Simulation summary

orthorhombic Y4SO5 (P21212) | DFT (LDA) (remark: doubtful: it includes the strain energy of another functional's geometry) | ΔH_mix relative to Y2O3 (Pbcn) and Y2S3 (Pbcn): 62.74 meV atom⁻¹